{"formula": "NbO9Sr3Ti2", "sg": "No. 164", "case": "N-for-O substitution (next to 2 Ti), 1-in-27 replacement", "xc": "r2SCAN", "a-axis lattice constant [Å]": 5.589, "lattice parameter c [Å]": 6.856, "mean dopant-site bond length (CN = 2) [Å]": 1.879, "per-atom volume change ΔV/V_0 [%]": 0.226}
{"formula": "Sr2CaLaIr", "sg": "P4/mmm", "xc": "r2SCAN", "a-axis lattice constant [Å]": 6.067, "lattice parameter c [Å]": 5.507}
{"formula": "TiSn3S5Se3", "sg": "Pm", "case": "Bi substituting for S (site 1 of 5), 10% Bi", "xc": "r²SCAN+D3(BJ)", "a-axis lattice constant [Å]": 6.529, "unit-cell parameter b [Å]": 3.679, "lattice parameter c [Å]": 11.89, "per-atom volume change ΔV/V_0 [%]": 1.521}
{"formula": "Te4Zr5", "sg": "No. 87", "case": "Ta-for-Zr substitution (12-fold site), Ta doping level: 6.67%", "xc": "r2SCAN", "a-axis lattice constant [Å]": 10.80, "lattice parameter c [Å]": 3.885, "mean dopant-site bond length (CN = 12) [Å]": 3.101, "per-atom volume change ΔV/V_0 [%]": -1.004}
{"formula": "AlIn3P2Sb2", "sg": "No. 35", "case": "Sn-for-Sb substitution, 1-in-8 replacement", "xc": "r2SCAN", "a-axis lattice constant [Å]": 8.518, "unit-cell parameter b [Å]": 8.686, "lattice parameter c [Å]": 6.208, "mean dopant-site bond length (CN = 4) [Å]": 2.731, "per-atom volume change ΔV/V_0 [%]": 0.042}
{"formula": "Co5Pt2Pd", "sg": "I4/mmm", "case": "Au substituting for Co (next to 6 Co, 2 Pd and 4 Pt), 1 in 20", "xc": "r2SCAN", "remark": "doubtful: the cells may differ in a second way, such as a distortion that only some of them made, so their differences needn't come from the stated change", "a-axis lattice constant [Å]": 5.305, "lattice parameter c [Å]": 7.390, "per-atom volume change ΔV/V_0 [%]": 1.117}
{"formula": "Ag3AsO4", "sg": "No. 2", "case": "S-for-O substitution (2-fold site), 1-in-16 replacement", "xc": "PBEsol", "a-axis lattice constant [Å]": 5.017, "unit-cell parameter b [Å]": 5.718, "lattice parameter c [Å]": 9.717, "⟨d_NN⟩ at the dopant site [Å]": 2.190, "per-atom volume change ΔV/V_0 [%]": 3.269}
{"formula": "C2Ge5Si6Sn", "sg": "No. 160", "case": "Pb-for-Si substitution (site 5 of 6), 1-in-18 replacement", "xc": "r2SCAN", "a-axis lattice constant [Å]": 3.788, "lattice parameter c [Å]": 65.22, "mean dopant-site bond length (CN = 4) [Å]": 2.590, "per-atom volume change ΔV/V_0 [%]": 1.980}
{"formula": "Cu3PtZn4", "sg": "No. 51", "xc": "r2SCAN", "a-axis lattice constant [Å]": 8.581, "unit-cell parameter b [Å]": 5.491, "lattice parameter c [Å]": 4.409}
{"formula": "I2N2S", "sg": "No. 14", "xc": "r²SCAN+D3(BJ)", "a-axis lattice constant [Å]": 5.746, "unit-cell parameter b [Å]": 12.46, "lattice parameter c [Å]": 8.090, "theoretical density [g cm⁻³]": 3.671, "mean NN distance [Å]": 1.755, "conventional-cell β [degrees]": 101.3}
{"formula": "AlMnSi", "sg": "No. 62", "xc": "HSE06", "a-axis lattice constant [Å]": 5.979, "unit-cell parameter b [Å]": 3.005, "lattice parameter c [Å]": 7.825}
{"formula": "CrInPd6", "sg": "No. 123", "xc": "PBEsol", "a-axis lattice constant [Å]": 3.900, "lattice parameter c [Å]": 7.830}
{"formula": "Cr4Te8V", "sg": "No. 164", "xc": "PBEsol", "a-axis lattice constant [Å]": 7.749, "lattice parameter c [Å]": 5.900}
{"formula": "AlC3Ta4 MAX phase", "case": "Ru-for-Ta substitution (6-fold site), Ru doping level: 12.5%", "xc": "r2SCAN", "a-axis lattice constant [Å]": 3.143, "lattice parameter c [Å]": 23.72, "mean dopant-site bond length (CN = 6) [Å]": 2.163, "per-atom volume change ΔV/V_0 [%]": -0.672}
{"formula": "Ti5Cu", "sg": "Cmmm", "xc": "r2SCAN", "a-axis lattice constant [Å]": 4.031, "unit-cell parameter b [Å]": 11.97, "lattice parameter c [Å]": 4.023}
{"formula": "AsSb3Zr5", "sg": "No. 193", "case": "In-for-Sb substitution, 1-in-12 replacement", "xc": "r2SCAN", "a-axis lattice constant [Å]": 8.630, "lattice parameter c [Å]": 5.947, "mean dopant-site bond length (CN = 13) [Å]": 3.222, "per-atom volume change ΔV/V_0 [%]": 0.057}
{"formula": "CaB2N3H13", "sg": "P21/c", "case": "C substituting for N (site 3 of 3), 1 in 12", "xc": "HSE06+D3", "a-axis lattice constant [Å]": 10.06, "lattice parameter c [Å]": 10.07, "mean dopant-site bond length (CN = 3) [Å]": 1.081, "per-atom volume change ΔV/V_0 [%]": 1.386}
{"formula": "CsO2Tl", "sg": "No. 166", "xc": "HSE06", "a-axis lattice constant [Å]": 3.534, "lattice parameter c [Å]": 20.12, "theoretical density [g cm⁻³]": 8.450, "mean NN distance [Å]": 2.505, "separation of the closest pair of atoms [Å]": 2.335, "observed": "a = 3.39, c = 20.8 Å (α-NaFeO2 type)"}
{"formula": "Ca2O4Sn", "sg": "No. 55", "case": "Mn-for-Sn substitution, 1-in-8 replacement", "xc": "HSE06", "a-axis lattice constant [Å]": 5.725, "unit-cell parameter b [Å]": 9.695, "lattice parameter c [Å]": 3.239, "mean dopant-site bond length (CN = 6) [Å]": 1.961, "per-atom volume change ΔV/V_0 [%]": -1.314}
{"formula": "LaNb2Al4", "sg": "I4/mmm", "xc": "r2SCAN", "a-axis lattice constant [Å]": 7.049, "lattice parameter c [Å]": 5.468, "theoretical density [g cm⁻³]": 5.289, "mean NN distance [Å]": 2.767, "separation of the closest pair of atoms [Å]": 2.708}
{"formula": "Al4RhRu3", "sg": "No. 123", "case": "Sn-for-Al substitution (next to 4 Rh and 4 Ru), 1-in-16 replacement", "xc": "r2SCAN", "a-axis lattice constant [Å]": 2.995, "lattice parameter c [Å]": 12.00, "mean dopant-site bond length (CN = 8) [Å]": 2.642, "per-atom volume change ΔV/V_0 [%]": 1.611}
{"formula": "AsGeLa2Ni2", "sg": "No. 187", "case": "Ca-for-La substitution, 1-in-8 replacement", "xc": "r2SCAN", "a-axis lattice constant [Å]": 4.129, "lattice parameter c [Å]": 8.439, "mean dopant-site bond length (CN = 12) [Å]": 3.175, "per-atom volume change ΔV/V_0 [%]": -0.733}
{"formula": "GeN2SiV4", "sg": "No. 187", "xc": "r2SCAN", "a-axis lattice constant [Å]": 2.954, "lattice parameter c [Å]": 11.97, "theoretical density [g cm⁻³]": 6.103, "mean NN distance [Å]": 2.147, "separation of the closest pair of atoms [Å]": 1.994}
{"formula": "BeZnSi2P4", "sg": "I-4", "case": "Cu substituting for Zn, 1 in 4", "xc": "r2SCAN", "a-axis lattice constant [Å]": 5.205, "lattice parameter c [Å]": 10.39, "mean dopant-site bond length (CN = 4) [Å]": 2.278, "per-atom volume change ΔV/V_0 [%]": -0.892}
{"formula": "3R-NbS2", "sg": "No. 160", "xc": "r²SCAN+D3(BJ)", "a-axis lattice constant [Å]": 3.330, "lattice parameter c [Å]": 18.15, "theoretical density [g cm⁻³]": 4.490, "mean NN distance [Å]": 2.470, "mean interatomic distance between niobium and its 6 nearest neighbouring atoms [Å]": 2.470, "observed": "a = 3.33, c = 17.81 Å (rhombohedral), density 4.54 g/cm³"}
{"formula": "Cu4P3Se4", "sg": "No. 2", "case": "As-for-P substitution (site 2 of 3), 1-in-12 replacement", "xc": "r2SCAN", "a-axis lattice constant [Å]": 6.471, "unit-cell parameter b [Å]": 7.103, "lattice parameter c [Å]": 10.61, "mean dopant-site bond length (CN = 4) [Å]": 2.343, "per-atom volume change ΔV/V_0 [%]": 0.885}
{"formula": "AlGa2", "sg": "No. 123", "case": "Ge-for-Ga substitution, 1-in-36 replacement", "xc": "r2SCAN", "a-axis lattice constant [Å]": 2.893, "lattice parameter c [Å]": 6.340, "mean dopant-site bond length (CN = 9) [Å]": 2.809, "per-atom volume change ΔV/V_0 [%]": -0.009}
{"formula": "rock-salt InP", "sg": "Fm-3m", "case": "Ir substituting for In, 25% Ir", "xc": "r2SCAN", "a-axis lattice constant [Å]": 5.443, "mean dopant-site bond length (CN = 6) [Å]": 2.725, "per-atom volume change ΔV/V_0 [%]": -2.825}
{"formula": "Mg3ZnO4", "sg": "C2/m", "xc": "r2SCAN", "a-axis lattice constant [Å]": 17.95, "unit-cell parameter b [Å]": 3.480, "lattice parameter c [Å]": 6.014}
{"formula": "Ir5ZnAl4", "sg": "P4/mmm", "case": "Ga substituting for Al (8-fold site), 1 in 16", "xc": "r2SCAN", "a-axis lattice constant [Å]": 2.993, "lattice parameter c [Å]": 15.00, "mean dopant-site bond length (CN = 8) [Å]": 2.594, "per-atom volume change ΔV/V_0 [%]": 0.157}
{"formula": "SSc4Te5", "sg": "No. 12", "xc": "r2SCAN", "a-axis lattice constant [Å]": 17.62, "unit-cell parameter b [Å]": 4.010, "lattice parameter c [Å]": 8.191, "theoretical density [g cm⁻³]": 4.999, "mean NN distance [Å]": 2.818, "conventional-cell β [degrees]": 102.7}
{"formula": "B6Sc2Ti", "sg": "No. 191", "xc": "r2SCAN", "a-axis lattice constant [Å]": 5.375, "lattice parameter c [Å]": 3.419, "theoretical density [g cm⁻³]": 3.934, "mean NN distance [Å]": 2.002, "separation of the closest pair of atoms [Å]": 1.765}